non-crystalline InGaZnO4, O atom (neighbours Ga at 1.87 Å (which has 4 O), Zn at 2.00 Å (2 O), Zn at 2.09 Å (4 O), In at 2.23 Å (6 O); 2.92 Å from the defect) at an O vacancy (charge +1; the missing O was bonded to 1 Ga and 2 Zn; nearest metals Zn at 1.8 Å, Zn at 2.6 Å, Ga at 3.5 Å, Zn at 3.6 Å and Zn at 3.6 Å); LAK on r2SCAN geometries (remark: not checked against measurements; a learned potential made the glass; it may ionize in a larger cell; this form is never the stable one in HSE06); ¹⁷O Fermi contact term -73.3 MHz; smallest-magnitude ¹⁷O A-tensor principal component -64.7 MHz; ¹⁷O HFC tensor principal value of intermediate magnitude -65.0 MHz; largest-magnitude principal component of the oxygen-17 hyperfine interaction -90.3 MHz